Simulation summary

* originally adsorbate-free amorphous Al2O3 following an uptake of 2.7 HCl per nm², cell area 1.11 nm²: r²SCAN+rVV10 (remark: a rebuilt layer, which a real surface needn't reach; from a provisional projection; one patch of a glass that a learned potential made) mean H-O ICOHP for added H bonded to 1 O -8.87 eV, average H–O ICOBI of added H atoms coordinated to 1 O 0.72